DFT results

With DFT-PBE, we obtain for rhombohedral CePrH4 [No. 166] a net magnetic moment μ of 0.38 μB/atom.

With DFT (r2SCAN), we obtain for tetragonal LaIrSi3 [No. 107] ((110)-plane biaxial strain: -2.25%) a strain perpendicular to the (110) plane of 1.972 %.

Calculations on cubic Mg4SnSiO8 [No. 216] ((001)-plane biaxial strain: -1.5%) with DFT-PBE yield a density of 4.184 g/cm^3, an avg. NN distance r_NN of 1.878 Å, a shortest bond length from Sn to its first coordination sphere of 1.952 Å, a maximum first-shell bond length around tin of 1.952 Å and a strain perpendicular to the (001) plane of 1.505 %.

With DFT (r2SCAN), we obtain for orthorhombic Pt4GeSi3 [No. 36] a unit-cell parameter a of 7.275 Å, a unit cell dimension b of 12.02 Å, a cell length c of 5.653 Å, a density of 12.60 g/cm^3, an avg. NN distance r_NN of 2.428 Å and a shortest bond length from Pt to its first coordination sphere of 2.411 Å.

With DFT-PBEsol, we obtain for hexagonal NiIn3 [No. 194] a unit-cell parameter a of 8.565 Å, a cell length c of 2.900 Å, a density of 7.269 g/cm^3 and an avg. NN distance r_NN of 2.582 Å.

Calculations on Sr2HfZrO6 [P4/mcc] with DFT-PBEsol yield an E_f of -3.39 eV/atom.

With DFT-PBE, we obtain for monoclinic Ru3Co2Cu [No. 6] (-1% strain applied along the [010] axis) an electronic DOS in a window of about ±0.2 eV centered on the Fermi energy of 1.299 states/eV per atom, a spin polarization near the Fermi level of -19.43 %, a maximum local spin moment of 1.380 μB, an E(ε) − E(0) of 1.101 meV atom⁻¹ and a tension-positive uniaxial stress of -2.844 GPa.

Calculations on monoclinic CdZrTa2O8 [No. 8] with SevenNet-0+D3(BJ) (machine-learned potential) (remark: without LO-TO splitting) yield a highest phonon wavenumber at q = 0 (without LO–TO splitting) of 915 cm⁻¹.

Calculations on tetragonal Ru2IrNi2Al5 [No. 99] with MACE-MPA-0 (machine-learned potential) (remark: without LO-TO splitting) yield a highest phonon wavenumber at q = 0 (without LO–TO splitting) of 373 cm⁻¹.

Calculations on GaAl2BP4 [Pmm2] with DFT-PBEsol yield a lowest ω_opt(Γ) (< 0 if imaginary) of 97.54 cm⁻¹.

With DFT (LDA), we obtain for orthorhombic MnNi2Cu [No. 65] (-0.5% strain applied along the [100] axis) a computed energy gap of 0.00 eV.

Calculations on monoclinic Cd2SeTe [No. 8] (+2% (001) biaxial strain, out-of-plane dimension fixed) with PET-OMAD-S (machine-learned potential) yield an E(ε) − E(0) of 7.535 meV atom⁻¹ and an average of the two in-plane principal stresses (tension taken as positive) of 1.849 GPa.

Calculations on hexagonal TiCoSi [No. 189] (+1.5% axial strain along [0001] at fixed cross-section) with optB88-vdW yield an electronic DOS in a window of about ±0.2 eV centered on the Fermi energy of 0.707 states/eV per atom.

Calculations on HfTi2C3 [C2/m] with DFT-PBEsol yield an electronic DOS in a window of about ±0.4 eV centered on the Fermi energy of 0.162 states/eV per atom.

Calculations on rhombohedral InAlPAs [No. 160] with DFT (r2SCAN) yield a lowest ω_opt(Γ) (< 0 if imaginary) of 74.12 cm⁻¹.

Measurements on HfSiO4 (hafnon (zircon structure), I41/amd) find a formation enthalpy of -2050.6 kJ/mol (298 K, drop solution calorimetry). Calculations on orthorhombic HfSiO4 (hafnium silicate) [No. 36] with MACE-MPA-0+D3(BJ) (machine-learned potential) yield an E_f of -3.15 eV/atom.

Calculations on InGaAl2O6 [R3] (+4.5% uniaxial strain along [1-100], other dimensions held) with DFT-PBE yield an E(ε) − E(0) of 20.60 meV atom⁻¹ and a tension-positive uniaxial stress of 13.73 GPa.

With DFT-PBE, we obtain for trigonal MgZnSe2 [No. 156] ((0001)-plane biaxial strain: +1.6%) (remark: without LO-TO splitting) a highest phonon wavenumber at q = 0 (without LO–TO splitting) of 274 cm⁻¹.

Calculations on rhombohedral Sr2NCl (strontium nitride chloride) [No. 166] with CHGNet 0.3.0+D3(BJ) (machine-learned potential) (remark: without LO-TO splitting) yield a highest phonon wavenumber at q = 0 (without LO–TO splitting) of 303 cm⁻¹.

With DFT (LDA), we obtain for tetragonal CdSnO2 [No. 99] an average volume per atom of 16.1 A^3/atom.

Calculations on rhombohedral Ba2HgGa2O6 [No. 166] with MACE-MPA-0 (machine-learned potential) (remark: without LO-TO splitting) yield a highest phonon wavenumber at q = 0 (without LO–TO splitting) of 671 cm⁻¹.

Calculations on cubic Mo4FeS8 [No. 216] with PET-OMat-S (machine-learned potential) yield an average volume per atom of 18.0 A^3/atom.

With DFT-PBEsol, we obtain for ZrTi2Pb2Sn2 [Fmmm] an electronic DOS in a window of about ±0.2 eV centered on the Fermi energy of 0.807 states/eV per atom.

Calculations on hexagonal NaCuAs [No. 194] with SevenNet-l3i5 (machine-learned potential) yield an arithmetic mean of the Voigt and Reuss shear moduli of 17.49 GPa, a Young's modulus (Voigt–Reuss–Hill average) of 46.11 GPa, an elastic constant C11 of 95.80 GPa, an elastic constant C12 of 61.47 GPa, an elastic constant C13 of 18.38 GPa and an elastic constant C33 of 44.29 GPa.